First-principles data

tetragonal ordered Mg0.5Zn0.5Sc (P4mm), Ga_{Zn} center, substituted fraction x = 1/8 | PET-MAD-S 1.6 (machine-learned potential) | substitution energy E_sub: -0.32 eV
triclinic Ga8Te2Se5S (P1), Cl_{Te} center (site 2 of 2), substituted fraction x = 1/4 | PET-OMat-S (machine-learned potential) (remark: doubtful: it includes the strain energy of another functional's geometry) | substitution energy E_sub: -0.79 eV
Heusler TiCu2Al, vanadium incorporated on the Ti sublattice, substituted fraction x = 1/8 | MACE-MPA-0 (machine-learned potential) | substitution energy E_sub: 1.15 eV
ramsdellite TiO2 (Pnma), Se_{Ti} center, substituted fraction x = 1/8 | DFT (PBEsol) | substitution energy E_sub: 7.47 eV
orthorhombic InGaB2P4 (Amm2), Hf_{In} center, substituted fraction x = 1/4 | PET-MAD-S 1.6 (machine-learned potential) | substitution energy E_sub: -0.36 eV
tetragonal ScTiNi4Al2 (P4/mmm), W_{Ti} center, substituted fraction x = 1/4 | DFT (PBEsol) | substitution energy E_sub: 1.53 eV
monoclinic Ba2ZnBi2 (C2/c), In_{Zn} center, substituted fraction x = 1/6 | DFT (r2SCAN) | substitution energy E_sub: 0.46 eV
bridgmanite (MgSiO3) (Pnma), Hf_{Mg} center, substituted fraction x = 1/8 | DFT (r2SCAN) (remark: doubtful: it includes the strain energy of another functional's geometry) | substitution energy E_sub: 5.73 eV
NbW3Mo2 (P4/mmm), Mn substituting for W (next to 8 W), 1 in 12 | PET-OMat-S (machine-learned potential) | substitution energy E_sub: 0.58 eV
tetragonal Cs2SrCdAs2 (P-4m2), Ra_{Cs} center, substituted fraction x = 1/8 | TM | substitution energy E_sub: -0.02 eV
tetragonal Hf2Ge (I4/mcm), Nb_{Hf} center, substituted fraction x = 1/16 | SevenNet-l3i5 (machine-learned potential) | substitution energy E_sub: 0.43 eV
cubic TiRhCo4 (F-43m), Mg_{Ti} center, substituted fraction x = 1/4 | BLYP (remark: doubtful: it includes the strain energy of another functional's geometry) | substitution energy E_sub: 0.91 eV